Calculated properties

hexagonal La2O3, vacancy on the O sublattice, O site, CN = 4 (La), d_avg = 2.39 Å, M = 0 μB (q = +2), 1 μB (q = +1), metastable at q = +1
functional: DD-r²SCAN + one-dimensional multiphonon theory with HSE06 coupling
remark: from an extrapolated curve; other routes probably dominate; such values missed their lab check badly, and real capture can be far faster
direct multiphonon electron capture cross-section at 300 K, charge state +2: 8.5e-18 cm²

copper atom replacing aluminum at the Σ3 [1-10](112) symmetric tilt grain boundary in RhAl of CsCl type, most open Al substitutional site, solute coverage 1/0.87 nm⁻²
functional: r2SCAN meta-GGA
remark: not checked against measurements
E_seg relative to a substitutional site in bulk RhAl (negative if bound): 0.48 eV

amorphous In-Ga-Zn-O (In:Ga:Zn = 1:3:2), O atom (bonded to 2 In and 1 Ga; 3.81 Å from the defect) at an O vacancy (charge 0; the missing O was bonded to 3 In and 1 Ga; nearest metals Ga at 1.7 Å, In at 2.2 Å, In at 2.5 Å, In at 2.6 Å and Zn at 3.1 Å)
functional: r2SCAN meta-GGA
remark: not checked against measurements; a learned potential made the glass; with the core hole its sign may differ
ΔE_B(O 1s, initial state) with respect to the pristine-film O average: 0.02 eV
O 1s binding energy shift in the initial-state approximation, relative to the same atom without the defect: 0.04 eV

(-102) twin boundary in monoclinic ZrO2
functional: r2SCAN meta-GGA
remark: not checked against measurements
specific grain boundary energy: 0.915 J m⁻²
ΔV/A: 0.08 Å

otherwise H-covered 4H-SiC(11-20), reaction C2H5* → H* + C2H4(g) (β-hydride elimination; the group's β H atom goes to the Si atom that bore the alkyl) at two bonded surface atoms (Si-C2H5 and C-H), in-plane supercell area 1.07 nm²
functional: transition-state theory on HSE06-D3(BJ)//r²SCAN+rVV10
remark: not checked against measurements
log₁₀ of the first-order rate constant for barrier crossing at 1100 °C, in s⁻¹: -3.0
log₁₀ of the first-order rate constant for barrier crossing at 1350 °C, in s⁻¹: -0.4
log₁₀ of the first-order rate constant for barrier crossing at 1600 °C, in s⁻¹: 1.5

wurtzite-type GaN with strontium substituted on 4.17% and tin on 4.17% of the cation sites, cell and ions relaxed to zero stress, single Ga44Sr2Sn2N48 SQS cell
functional: r2SCAN meta-GGA
remark: not checked against measurements
static dielectric constant perpendicular to c at fixed strain: 10.12
low-frequency dielectric constant for E ∥ c, clamped cell: 11.35

tantalum adatom on the silicon-terminated (10-11) face of C40-phase TaSi2, as-cleaved surface cell kept, top atoms shifted to the lowest minimum found
functional: RPBE
remark: the same calculation in r2SCAN missed its lab check on pure metals' adatoms; its lowest form is Ta on Si's site plus Si adatom; a lower path may exist
saddle-point energy E_sp for jumps transverse to [010], measured from the unreconstructed defect: 1.34 eV

reaction Al(iPr-amd)I* → Al(iPr-amd)* + I* on Al-terminated θ-CuAl2(001), iPr-amd: N,N'-diisopropylacetamidinate
functional: RPBE//rev-vdW-DF2
remark: this method puts whole depositions too far uphill
ΔE_r (each adsorbed species calculated separately): 0.25 eV

free pair of neutral potassium and rhenium atoms, lowest state identified, atoms colliding head-on, vs. initial relative kinetic energy
functional: scalar-relativistic ωB97M-V
remark: not checked against measurements
minimum interatomic separation R_min in a collision at 300 eV: 0.843 Å
minimum interatomic separation R_min in a collision at 1000 eV: 0.609 Å
minimum interatomic separation R_min in a collision at 3000 eV: 0.4318 Å

the reaction CH2CH* + O* → CH2C* + OH* on Co(0001)
functional: rev-vdW-DF2
remark: this method missed its lab check
E_act vs. separately adsorbed reactants: 1.01 eV

a-Al2O3 with an OH site density of 7.2 sites/nm², tricarbonyl(cycloheptatriene)molybdenum adsorbed on a full inhibitor layer of acetic acid (bound by AcOH + OH* → C2H3O2* + H2O; 5.4 per nm²), lateral cell area 1.11 nm², under 10 Pa of gas
functional: transition-state theory on r²SCAN+rVV10
remark: not checked against measurements; one patch of a glass that a learned potential made; the reference layer relaxed to a lower form; the slab has a lower form; with estimated vibrations
log10 of the equilibrium fractional coverage by the intact molecule at 250 °C, ignoring reactions: -7.8

α-cristobalite SiO2(101) with 4.9 single silanols per nm², etch step (*CH2)(*O)2SiF + CH3F(g) → (*O)2SiF2 + *CH2(CH3) (CH3F breaking the Si-C back bond; CH2 in place of one of the site's O neighbours), 1.63 nm² cell
functional: ωB97M-V//r²SCAN+rVV10
remark: not checked against measurements
pre-reaction adsorption energy, negative for a bound state: -0.34 eV

dissociative electron attachment to gas-phase BBr2I yielding I⁻ and BBr2
functional: ωB97M-V//ωB97X-D3(BJ)
remark: not checked against measurements
0 K thermochemical threshold energy: 0.46 eV

elementary step CH3CH2CH3* → CH3CH2CH2* + H* over the silicon-terminated (021) facet of C49-phase TiSi2 (axis convention a < c < b)
functional: harmonic transition-state theory on rev-vdW-DF2
remark: this method missed its lab check on barriers
log10 of the rate constant of the forward reaction in s⁻¹ at 200 °C: -2.8
log10 of the rate constant of the forward reaction in s⁻¹ at 300 °C: -0.2
log10 of the rate constant of the forward reaction in s⁻¹ at 400 °C: 1.6
log10 of the site-normalized backward rate constant in s⁻¹ at unit coverages, 300 °C: -4.1
base-10 logarithm of the reactive sticking coefficient at 300 °C: -12.9

orthorhombic LaRhGe2 in Cmcm, after r2SCAN structural relaxation, unit cell with c < a < b
functional: HSE06 hybrid DFT
average Fermi velocity: 7.76 ×10⁵ m/s

gas-phase dissociative ionization e⁻ + GeMeF3 → GeF3⁺ + CH3 + 2 e⁻
functional: B2GP-PLYP-D3(BJ)//ωB97X-D3(BJ)
remark: not checked against measurements
0 K thermochemical threshold energy: 13.74 eV

additional Mo atom in porous low-k organosilicate (SiCOH) containing two CH3 groups for every three Si, charge state 0, averaged over cells
functional: PBEsol on r²SCAN geometries
remark: not checked against measurements; the glass is a bond-switching model; a saddle is unconfirmed
migration energy barrier to a distance of 10 Å, referenced to the lowest site: 2.77 eV

phosphorus-doped SnO2 (space group P42/mnm) with 6.25% of the tin substituted (1.7×10²¹ dopant atoms/cm³), neutral dopants in a periodic supercell, undoped r2SCAN lattice parameters, without SOC
functional: HSE06 on r²SCAN geometries
remark: not checked against measurements
energy shift of the top of the valence band on doping, with the cores of the host atoms lined up: 0.142 eV
fraction of spectral weight preserved at the valence band edge: 87 %
phosphorus character of the valence band edge: 0.0 %
doping-induced conduction band edge shift (aligned at the host cores): -0.478 eV
spectral weight retained by the conduction band edge: 95 %
P character at the bottom of the conduction band: 3.8 %

Al at the Σ13 (510) symmetric tilt grain boundary about [001] in fcc Cu, one solute per 0.98 nm² of boundary area
functional: GGA-PBEsol
remark: the same calculation in r2SCAN missed its lab check
minimum segregation energy over all sites, relative to a substitutional site in bulk Cu (negative if bound): -0.25 eV

Cu in place of one Si atom 0.6 Å below the Si-terminated hexagonal MoSi2(10-11) surface
functional: BEEF-vdW on rescaled rev-vdW-DF2 geometries
remark: the same calculation in rev-vdW-DF2 missed its lab check on pure metals
E_sub (Cu replacing Si, solid Cu and Si as references): 0.81 eV
E_seg (vs. equivalent site 4.5 Å deep, negative when this site is preferred): -0.37 eV

H-covered GaN(000-1) surface, reaction Al(CH3)3(g) + H* → Al(CH3)2* + CH4(g) (exchange with a surface group; the molecule's C atom bonds to the surface group's H atom, and the rest of the molecule stays on the surface) at a surface N atom, three out of four top-layer atoms carry H, 1.05 nm² simulation cell
functional: RPBE//r²SCAN+rVV10
remark: not checked against measurements
activation energy from the adsorbed state: 1.28 eV
ΔE_TS with reactants at infinite separation as reference: 0.31 eV
reverse activation barrier measured from the adsorbed final state: 1.21 eV

amorphous InGaZnO4, Ga atom (bonded to 4 O; 3.11 Å from the defect) at interstitial H (charge -1; as H on metal; nearest metals Ga at 1.6 Å, Zn at 1.8 Å, Zn at 2.9 Å, Ga at 3.1 Å and Zn at 3.5 Å)
functional: r2SCAN meta-GGA
remark: such values missed their lab check; a learned potential made the glass; usually not the lowest form at this charge; includes a lasting rearrangement of the glass
⁷¹Ga quadrupolar coupling constant C_Q: 26.9 MHz
quadrupolar asymmetry parameter η_Q: 0.29

gas-phase ion-pair formation e⁻ + GaHEt2 → GaHEt⁺ + C2H5⁻ + e⁻
functional: ωB97M-V//ωB97X-D3(BJ)
remark: not checked against measurements
0 K thermochemical threshold energy: 9.52 eV

SiHCl3/β-Si3N4(0001) adsorption system with site densities of 6.0 per nm² for NH2 and 6.0 per nm² for NH, 0.67 intact molecules per nm²
functional: rev-vdW-DF2//r²SCAN+rVV10
remark: not checked against measurements
E_ads (negative for stable adsorption): -0.51 eV

otherwise clean silicon (001)-(2×1) surface, reaction BCl* → B* + Cl* (decomposition of an adsorbed fragment; the group's Cl moves to a surface Si atom that is bonded to its site) bridging neighbouring atoms of two dimers in one row (Si and Si), in-plane supercell area 2.36 nm²
functional: RPBE//r²SCAN+rVV10
remark: not checked against measurements; a state with two lone dangling bonds may have a lower, spin-polarized form; the surface rearranged as it relaxed
reaction energy ΔE: -0.06 eV

bixbyite In2O3, Mg diffusing interstitially, path: the lowest for long-range travel, charge +2
functional: r2SCAN meta-GGA
remark: a rival form or path lies close; not checked against measurements
E_m(ΔV/V_0 = -1.5%, hydrostatic strain): 1.227 eV
E_m(ΔV/V_0 = +1.5%, hydrostatic strain): 1.021 eV
migration energy at -1% strain under uniaxial stress along [110], most favorable orientation: 1.083 eV
migration energy at +1% strain under uniaxial stress along [110], most favorable orientation: 1.046 eV

Ta on Zr's site beside an adatom of H in free-standing monolayer 1T-ZrS2
functional: r²SCAN+rVV10
remark: not checked against measurements
formation energy when neutral (from bcc Ta, H2 gas and hcp Zr): 2.91 eV

oxygen vacancy near the a-SiO2/a-InGaZnO4 interface (model 2), mixed In/Zn coordination (2 In, 1 Zn), 1.3 Å inside a-InGaZnO4 from interface 2
functional: HISS
remark: one site in one model; the glass itself may hold the carrier; a lower structure may be missing; the same calculation in HSE06 missed its lab check
(+2/0) charge transition level above the VBM of amorphous InGaZnO4: 3.33 eV

gaseous RhF(NH2)⁺, triplet, cation of: amidofluororhodium
functional: B2GP-PLYP-D3(BJ)//ωB97X-D3(BJ)
remark: the singlet is spin-contaminated, so the true gap may differ much; a ground state's spin is unsure; spin-contaminated
ΔE_elec(singlet − triplet): 0.14 eV

hydrogen-terminated germanium (110) with one Ge-H bond per top-layer atom, etch step (*Ge)(*GeH)2GeF + HF(g) + HF(g) → (*Ge)(*GeH)GeF2 + *GeH2 + HF(g) (HF breaking the Ge-Ge chain bond, with a second HF as the proton's relay), A_cell = 1.36 nm²
functional: r²SCAN+rVV10
remark: its k-points omit Γ, so the gap may be too wide
calculated band gap of the thin slab before the reaction step, including surface states: 2.13 eV
calculated thin-slab band gap including surface states at the transition state: 1.80 eV
calculated post-step slab gap (thin slab, incl. surface states, free of gaseous products): 2.05 eV

O vacancy close to the Si(001)/HfO2 interface, HfO2/Si(001) interface 1 (upper Si face), 0.3 Å into the a-HfO2, site coordinated by 1 Hf and 2 Si
functional: HSE06 hybrid DFT
remark: one site in one model; the defect moves or rebonds away from this site
M_tot (spin) for charge state 0: 0.00 μ_B
minimum Si–Si distance across the vacancy (q = 0): 2.39 Å

oxygen vacancy (V_O) in amorphous indium gallium zinc oxide with In:Ga:Zn = 2:3:1, simulation cell of 174 atoms, sample ID 3
functional: r²SCAN + transition-state theory
remark: a learned potential made the glass; not checked against measurements
Arrhenius E_a of defect diffusivity D, charge +2, 100–400 °C: 1.33 eV
common logarithm of the pre-exponential diffusion constant D₀ in cm² s⁻¹, charge state +2, 100 to 400 °C: -2.6